formula  symmetry  system  functional  remark  result
MgO  -  O vacancy defect, charge 0, atom: Mg with 5 O at 2.09 to 2.11 Å, 2.1 Å from the defect  r2SCAN ΔSCF  such values missed their lab check, which had only other elements; the frozen core may make Mg's shifts 10 to 20% too large  Mg 2p binding energy shift with respect to the pristine bulk -0.38 eV; initial-state contribution to the Mg 2p core-level shift relative to the perfect crystal 0.01 eV; ΔEB(Mg 2p) due to final-state effects (vs. the pristine host) -0.39 eV
HfZrO4  Pc  Mg on Hf's site next to N on O's site, polar orthorhombic phase, Hf and Zr in alternate (001) planes, charge -1, on the O site with 2 Hf at 2.04 to 2.14 Å and 1 Zr at 2.17 Å, atom: Mg with 6 O at 1.97 to 2.45 Å and 1 N at 2.27 Å, part of the defect  r2SCAN ΔSCF  such values missed their lab check, which had only other elements; the frozen core may make Mg's shifts 10 to 20% too large  ΔEB(Mg 2p) relative to Mg_Hf (q = -2) -0.16 eV; initial-state contribution to the Mg 2p core-level shift relative to substitutional Mg on the Hf site in charge state -2 -0.08 eV; core-hole screening contribution to the Mg 2p binding-energy shift with respect to substitutional Mg_Hf with charge -2 -0.08 eV